First-principles data

We ran MS2 on the Sb_Sn defect in orthorhombic SnSiO₄ in Cmmm, #65 (substituted fraction x = 1/4) (remark: doubtful: it includes the strain energy of another functional's geometry) and found that its substitution energy is 2.5 eV. We ran MACE-MPA-0 (machine-learned potential) on the V_S× defect in zirconium sulfocarbide MAX phase (relative to the pure elements, supercell of 32 atoms) and found that its formation energy is 4.0 eV. When the As_Si defect (next to 1 Co, 3 Si and 3 V) in trigonal VCo₂Si₆ in P3̄m1, #164 (substituted fraction x = 1/24) is calculated with LDA, the density of states within about 0.4 eV of the Fermi level is 0.452 states/eV per atom. When a sheet of WSeS is calculated with LDA (remark: doubtful: it includes the strain energy of another functional's geometry), the formation energy is -0.8 eV/atom. When the V_O× defect (next to 2 Ge and 1 Si) in orthorhombic GeSiO₄ in Cmmm, #65 (24-atom host supercell) is calculated with PBEsol, the mean outward shift of the defect site's first shell of neighbours is -0.076 Å and the largest shift of a host atom is 0.167 Å. We ran MACE-MPA-0+D3(BJ) (machine-learned potential) on trigonal In₉Ga₃Se₉TeS₂ in P31m, #157 and found that its formation energy is -0.5 eV/atom. When the V_P× defect (next to 4 Co and 3 Ni) in orthorhombic Co₃Ni₃P₄ in Pmm2, #25 (30-atom host supercell) is calculated with r2SCAN (remark: doubtful: the average over energy may be far from the value at the Fermi level itself, and can even change the other way), the density of states within about 0.4 eV of the Fermi level is 0.344 states/eV per atom. When the V_Ta× defect (4-fold site) in orthorhombic Ta₅Ge₃ in Fmmm, #69 (Ta-rich limit, 32-atom supercell) is calculated with AM05 (remark: doubtful: it includes the strain energy of another functional's geometry), the formation energy is 1.8 eV. We ran PBE+D3(BJ) on a neutral Hg vacancy in CaHg in Cmmm (under +1% of biaxial strain in the (110) plane, 32-atom cell, Hg-rich) (remark: doubtful: it includes the strain energy of another functional's geometry) and found that its formation energy is 1.6 eV. When the (101) surface of tetragonal CsK in P4/mmm, #123 (11.7 Å slab) is calculated with PBEsol, the mean distance to the nearest neighbour is 4.764 Å, the distance between the film's outermost nuclei is 8.254 Å and the shortest distance between two atoms is 4.700 Å. When trigonal ScInN₂ in P3̄m1, #164 is calculated with PBEsol, the computed widest gap near the Fermi level is 0.626 eV and the computed gap between filled and empty levels is 0.626 eV. When the B_Ge defect (4-fold site) in rhombohedral Ge₅SiN₈ in R3̄m, #166 (substituted fraction x = 1/10) is calculated with SCAN, the computed widest gap near the Fermi level is 2.622 eV and the computed gap between filled and empty levels is 0.000 eV. When a two-dimensional crystal of monoclinic Mg₂SnBr₆ in C2/m, #12 (1-layer) is calculated with HSE06@PBE, the ionization potential is 6.8 eV. When TaNbC2 in P-6m2 is calculated with PBE, the lattice constant a is 3.052 Å and the lattice constant c is 5.751 Å. When the Oᵢ× defect in cristobalite-type boron orthophosphate (relative to the pure elements, supercell of 48 atoms) is calculated with PBE, the formation energy is 2.7 eV. We ran r2SCAN on BSbO4 in I-4 and found that its lattice constant a is 4.755 Å and its lattice constant c is 6.981 Å.